First-principles data

## As2BiGa4P [I-4, tetragonal]
GFN1-xTB (tight binding) results
remark: without LO-TO splitting
highest phonon wavenumber at q = 0 (without LO–TO splitting): 258 cm⁻¹

## intermetallic Rh2AgIn [P4/mmm, tetragonal]
HSE06 results
remark: without LO-TO splitting
highest phonon wavenumber at q = 0 (without LO–TO splitting): 199 cm⁻¹

## Mg3S2Se [Immm, orthorhombic]
PBEsol results
remark: without LO-TO splitting
highest phonon wavenumber at q = 0 (without LO–TO splitting): 281 cm⁻¹

## intermetallic Pt2AuAl [P4/mmm, tetragonal], at the lattice parameters of Pt2CuAl
PBEsol results
remark: without LO-TO splitting
highest phonon wavenumber at q = 0 (without LO–TO splitting): 268 cm⁻¹

## Br2GaI [P63/mmc, hexagonal], -1.5% isotropic strain within the (11-20) plane
r2SCAN results
remark: without LO-TO splitting
highest phonon wavenumber at q = 0 (without LO–TO splitting): 201 cm⁻¹

## cesium chloride (CsCl2) [C2/m, monoclinic]
r2SCAN results
remark: without LO-TO splitting
highest phonon wavenumber at q = 0 (without LO–TO splitting): 339 cm⁻¹

## Ge3Si2 [R-3m]
GFN1-xTB (tight binding) results
remark: without LO-TO splitting
highest phonon wavenumber at q = 0 (without LO–TO splitting): 428 cm⁻¹

## Ca2OPo [P4/nmm, tetragonal]
GAM results
remark: without LO-TO splitting
highest phonon wavenumber at q = 0 (without LO–TO splitting): 397 cm⁻¹

## HfSnS2Se2 [P-3m1], -1.5% biaxial strain in the (0001) plane
rev-vdW-DF2 results
remark: without LO-TO splitting
highest phonon wavenumber at q = 0 (without LO–TO splitting): 342 cm⁻¹

## intermetallic TaMoPt2 [Pmmm, orthorhombic]
MACE-MPA-0 (machine-learned potential) results
remark: without LO-TO splitting
highest phonon wavenumber at q = 0 (without LO–TO splitting): 179 cm⁻¹

## Ga3PAsSb [Cm]
PET-OMat-S (machine-learned potential) results
remark: without LO-TO splitting
highest phonon wavenumber at q = 0 (without LO–TO splitting): 333 cm⁻¹

## MgHgSn2P4 [I-4]
PBEsol results
remark: without LO-TO splitting
highest phonon wavenumber at q = 0 (without LO–TO splitting): 362 cm⁻¹

## lanthanum silver telluride (LaAgTe) [P4/nmm, tetragonal]
PBEsol results
remark: without LO-TO splitting
highest phonon wavenumber at q = 0 (without LO–TO splitting): 147 cm⁻¹

## lithium thallium aluminum selenide (Li2TlAlSe4) [I-4, tetragonal], -3% isotropic strain within the (001) plane
r2SCAN results
remark: without LO-TO splitting
highest phonon wavenumber at q = 0 (without LO–TO splitting): 390 cm⁻¹

## HfS [I41md]
LDA results
remark: without LO-TO splitting
highest phonon wavenumber at q = 0 (without LO–TO splitting): 368 cm⁻¹

## GaAlP2 [R-3m], +3% biaxial strain in the (0001) plane, other dimensions held
PBEsol results
remark: without LO-TO splitting
highest phonon wavenumber at q = 0 (without LO–TO splitting): 441 cm⁻¹